Calculated properties

formula & space group & functional & result \\
\hline
Li$_4$CuCoO$_4$ & No. 10 & DFT (PBE) & density 3.724 g/cm³; mean distance to the nearest neighbour 1.943 Å; lattice constant a 5.285 Å; lattice constant b 2.812 Å; lattice constant c 6.674 Å; β of the conventional cell 105.6 ° \\
Sn$_3$CdO$_4$ & No. 99 & rVV10 & volume 18.6 Å³/atom \\